Computed values

C8H12N6NiO2S2 (P21/c, monoclinic) by r²SCAN+rVV10 shifted to the HSE06 gap -> refractive index nearly perpendicular to (100) at a wavelength of 589 nm 1.57, n (E ∥ b, λ = 589 nm) 1.68, n(589 nm) at 10° from c 1.73
BaIrCuGa2 (P4/mmm) by r2SCAN -> unscreened free-carrier plasma energy ħω_p 2.86 eV, unscreened plasma energy (minimum over polarisation directions) 2.53 eV, position of the lowest plasmon resonance 12.25 eV, solar absorptance of an opaque sample 62 %, T_vis of a 10 nm film 33 %, bandwidth of hyperbolic dispersion 0.00 eV
Cu3GeSe4 (I-42m, tetragonal) by r2SCAN -> dNN(Cu–Se) 2.38 Å, dNN(Ge–Se) 2.41 Å
PbSrNa2F6 (R3, rhombohedral) by r²SCAN + SOC -> VB spin splitting 2 meV, spin-orbit-induced spin splitting in the conduction band 19 meV, spin-splitting parameter α of the conduction band 0.22 eV Å
FrRb4Br5 (Immm) by r²SCAN+rVV10 -> Vzz(Fr) 9.78 ×10²¹ V/m², asymmetry parameter of the electric field gradient at Fr 0.55
RhNi6Co5 (Cmmm, orthorhombic) by r2SCAN -> average volume per atom 11.0 Å3/atom
Tl3NpSb3Se8 (R-3m) by r²SCAN+rVV10 -> maximum spin moment within an atomic sphere 3.08 μB
Ga4Ag3MgBa2 (P-4m2, tetragonal) by r2SCAN -> unscreened free-carrier plasma energy ħω_p 4.25 eV, unscreened plasma energy (minimum over polarisation directions) 3.12 eV, position of the lowest plasmon resonance 10.77 eV, LSPR quality factor −ε′/ε″ (λ = 633 nm) 0.88, solar absorptance of an opaque sample 33 %, T_vis of a 10 nm film 36 %
half-Heusler SnPtTi by r2SCAN -> conduction-band effective mass 0.82 m_0
Rb2PbTh2Te6 (C2/m) by r²SCAN+rVV10 -> conduction-band effective mass 1.40 m_0
SnMgTl2Cl6 (P21/c, monoclinic) by r²SCAN+rVV10 -> mean atoms-in-molecules (AIM) charge on Tl 0.77 e, mean atoms-in-molecules (AIM) charge on Mg 1.74 e, mean atoms-in-molecules (AIM) charge on Sn 1.37 e, mean atoms-in-molecules (AIM) charge on Cl -0.77 e
TlCu2SnCl8 (P-1) by r²SCAN+rVV10 -> hole mass 20° off the bc-plane normal 2.7 m_0, hole mass along an axis tilted 13° from [101] 7.5 m_0
ScAu2 (I4/mmm) by r2SCAN -> shear modulus 51.8 GPa, Young's modulus 137 GPa, Poisson's coefficient ν 0.33, crystallographic density Dx 13.3 g/cm3, B 131 GPa, universal anisotropy factor AU 1.3
Ga2CuNi2 (P4/mbm, tetragonal) by r2SCAN -> Cu quadrupolar coupling constant CQ (absolute value) 9.87 MHz, highest pure quadrupole resonance frequency of copper 4.93 MHz, Vzz(Ga) -6.37 ×10²¹ V/m², asymmetry parameter of the electric field gradient at Ga 0.82, Ga quadrupolar coupling constant CQ (absolute value) 26.4 MHz, highest pure quadrupole resonance frequency of gallium 14.6 MHz
Cs2SiOS2 (P-1) by r²SCAN+rVV10 shifted to the HSE06 gap -> index of refraction at 30° to the a-axis for a wavelength of 589 nm 1.78, n(589 nm) at 17° from c 1.82, n (λ = 589 nm, E at 31° to b) 1.93
Ni2YSbO6 (R3, rhombohedral) by r²SCAN+U -> Vzz(Y) 5.02 ×10²¹ V/m², asymmetry parameter of the electric field gradient at Y 0.00, Vzz(Sb) 1.42 ×10²¹ V/m², asymmetry parameter of the electric field gradient at Sb 0.00, Sb quadrupolar coupling constant CQ (absolute value) 18.6 MHz, highest pure quadrupole resonance frequency of antimony 5.59 MHz